1. IrCl3* → IrCl2* + Cl* elementary reaction on Si-terminated IrSi ((011) facet, axes b < a < c) with an H precoverage of 12.7 per nm², A = 1.57 nm²: harmonic transition-state theory on RPBE//rev-vdW-DF2 (remark: it may split as it lands; the barrier may be too high, as the path starts above the reactants' lowest state; no saddle, and the path may rise further; may be too fast, as any rise to the separated fragments isn't counted) log₁₀ of the forward rate constant kf (s⁻¹) at 200 °C 3.5, log₁₀ of the forward rate constant kf (s⁻¹) at 300 °C 5.3, log₁₀ of the forward rate constant kf (s⁻¹) at 400 °C 6.5
2. amorphous In-Ga-Zn oxide (In:Ga:Zn = 2:1:3), O atom (bonded to 2 In and 2 Zn; 3.83 Å from the defect) at interstitial H (charge -1; as H on metal; nearest metals Zn at 1.9 Å, In at 1.9 Å, Zn at 2.1 Å, Zn at 2.2 Å and In at 3.4 Å): r²SCAN (remark: such values missed their lab check; a learned potential made the glass; usually not the lowest form at this charge; includes a lasting rearrangement of the glass) ¹⁷O NMR quadrupolar coupling parameter C_Q 2.38 MHz, asymmetry ηQ of the quadrupole coupling tensor 0.81
3. α-quartz SiO2, pair made of a carbon-on-oxygen substitution and a lithium interstitial, total magnetic moment 2 μB for q = +1 and 1 μB for q = 0, metastable configuration at q = 0: HSE (remark: the pair isn't bound at some charges; such barriers missed their lab check, and real ones can be far lower) Eb,n (classical, CC diagram, q = +1 before capture) 1.79 eV, activation barrier for capture of an electron at charge +1, Marcus model 1.73 eV, Eb,p (classical, CC diagram, q = 0 before capture) 1.02 eV, Marcus-theory energy barrier to hole capture, initial charge 0 0.81 eV
4. gaseous GeFBr2, name: dibromofluorogermyl radical: binary-encounter-Bethe (BEB) theory on G0W0 levels//ωB97X-D3(BJ) (remark: not checked against measurements) 70 eV total electron ionisation (EI) cross-section 12.3 Å², 100 eV total electron ionisation (EI) cross-section 11.7 Å², 200 eV total electron ionisation (EI) cross-section 9.08 Å², 500 eV total electron ionisation (EI) cross-section 5.24 Å², 1000 eV total electron ionisation (EI) cross-section 3.15 Å²
5. hexagonal La2O3 [P-3m1], cobalt interstitial: G0W0@r²SCAN + r²SCAN relaxation energies (remark: a lower state may be missing; less sure for a partly filled d or f shell; r2SCAN misplaces the host's 4f levels; a charge may not be stable; the host's gap may be too narrow; not converged with the cell's size; not checked against measurements) ε(-2/-3) − Ev 5.17 eV
6. Ta4N3 [I4/mmm], Fe(i) diffusion, vacancy-ordered B1 superstructure: r²SCAN Bader charge on Fe at the saddle point -0.07 e, Fe magnetic moment at the saddle point 0 μB, relaxation volume at the saddle point 18.8 Å³, shortest Fe–N separation in the transition-state geometry 1.83 Å, shortest Fe–Ta separation in the transition-state geometry 2.06 Å
7. Mn substituted on the Co site in the B20 CoSi(001)/O-terminated low-quartz SiO2(0001) coincidence interface, areal solute density 1/1.54 nm⁻², commensurate 8:7 surface cells, θ = 0°, ε(SiO2) = 2.9%, 1.8%: GGA-PBEsol (remark: not checked against measurements; an idealized interface, with no sites tried inside the SiO2; the partner has distorted; the host has moments that may be an artifact; the interface was relaxed in a higher electronic state) E_seg,min (from a substitutional site in bulk CoSi, negative if bound) -0.82 eV
8. HfZrO4 [Pc], C on O's site next to Mg on Hf's site, polar orthorhombic phase, Hf and Zr in alternate (001) planes, charge -1, spin 1/2, on the O site with 2 Hf and 1 Zr at a mean 2.11 Å, about C1 symmetry, nucleus: O with 1 C at 1.40 Å, 1 Mg at 2.01 Å and 1 Zr at 2.14 Å, 1.4 Å from the atom with the most spin: r²SCAN on HSE06 geometries ¹⁷O nuclear quadrupole coupling e²Qq/h -7.54 MHz, net spin within the atom's Voronoi cell 0.118 electrons
9. the reaction Si2H6* → SiH3SiH2* + H* on Mo(110) precovered with 2.3 acac per nm², 1.75 nm² cell, acac: acetylacetonate: harmonic transition-state theory on r²SCAN+rVV10//rev-vdW-DF2 (remark: the same calculation in rev-vdW-DF2 missed its lab check on clean surfaces' barriers; the layer has a lower arrangement that the search missed; further bonds break past the saddle) log₁₀ of the reaction probability per gas-surface collision at 300 °C, without blocking by the layer 0.0
10. bond-breaking step IrH(PF3)4* → Ir(PF3)4* + H* on nitrogen-precovered iridium (111), 3.7 N nm⁻², A = 1.61 nm²: harmonic transition-state theory on RPBE//rev-vdW-DF2 (remark: an adsorbed state may be short-lived; the barrier may be too low, as DFT didn't follow the whole path; the reactant is unbound in this method, so this means little) log₁₀ of the forward rate constant kf (s⁻¹) at 200 °C -0.4, log₁₀ of the forward rate constant kf (s⁻¹) at 300 °C 1.8, log₁₀ of the forward rate constant kf (s⁻¹) at 400 °C 3.3
11. HfO2 [Pca21], La on Hf's site next to Ta on Hf's site, charge -3, spin 1/2, about C1 symmetry, nucleus: Hf with 7 O at 2.05 to 2.20 Å, 3.44 Å from the atom with the most spin: HSE (remark: hardly checked against measurements for such a metal; the electron may be partly the host's own; the isotropic part lacks core polarization) isotropic hyperfine coupling constant of ¹⁷⁷Hf 30.6 MHz, axial part (A∥ − A_iso)/2 of the ¹⁷⁷Hf hyperfine tensor -0.66 MHz
12. one Pd atom on free-standing single-layer trigonal-prismatic (1H) MoS2 with one top-face S vacancy, at 6% biaxial tensile strain: r²SCAN+rVV10 (remark: this method missed its lab check) binding energy at the most stable site, relative to the free atom (positive = bound) 4.77 eV, saddle-point energy for passing through, measured from the free-atom limit -2.75 eV, relative energy of the deepest site (zero: Pd atom in its bulk) -0.33 eV, E_f of the penetration transition state (μ_Pd = bulk Pd) 1.69 eV, energy at the most stable site relative to an adatom on the pristine sheet -1.77 eV, energy of the penetration transition state referenced to the adatom on the pristine sheet 0.25 eV
13. hydroxylated α-Al2O3(0001), with 15.3 bridging OH per nm², band of the symmetric Si-C stretch of CH3 bonded to Si (one mode per cell) at the reacting site before the step O-H* + O-SiMe2(NMe2)* → (O)2SiMe2* + HNMe2 (earlier: SiMe2(NMe2)2 binds at O-H and loses NMe2 as HNMe2), 1.4 nm² cell: GGA-PBEsol ⟨d⟩ of the stretching bonds 1.877 Å
14. gaseous Rh(Me-amd)(CO), name: carbonyl(N,N'-dimethylacetamidinato)rhodium: G0W0@ωB97X-D3(BJ)//ωB97X-D3(BJ) (remark: not checked against measurements) ionization energy of occupied level 7, counted from the highest, degenerate levels grouped 12.0 eV, ionization energy of occupied level 8, counted from the highest, degenerate levels grouped 13.7 eV, ionization energy of occupied level 9, counted from the highest, degenerate levels grouped 14.2 eV, ionization energy of occupied level 10, counted from the highest, degenerate levels grouped 14.5 eV, ionization energy of occupied level 11, counted from the highest, degenerate levels grouped 14.9 eV, ionization energy of occupied level 12, counted from the highest, degenerate levels grouped 15.0 eV
15. Al3Zr [I4/mmm], free-standing 0.47 nm diameter [100] nanowire, D0₂₃ structure, repeat unit Al3Zr (4 atoms), 300 K, transport along the nanowire axis: PBEsol on rescaled r²SCAN geometries (remark: not checked against measurements; functionals differ widely on its moments) G_ball (ΔEF = -0.2 eV) 3.95 G₀, G_ball (ΔEF = -0.1 eV) 3.12 G₀, G_ball (ΔEF = +0.1 eV) 2.64 G₀, G_ball (ΔEF = +0.2 eV) 1.83 G₀
16. an adlayer of atomic F on Al/Cu-terminated θ-CuAl2(101), 1.41 nm² cell: rev-vdW-DF2 (remark: the surface itself rearranges) WF at 6.4 per nm² 5.29 eV, average QTAIM (Bader) charge per adsorbate at 6.4 nm⁻² -0.92 e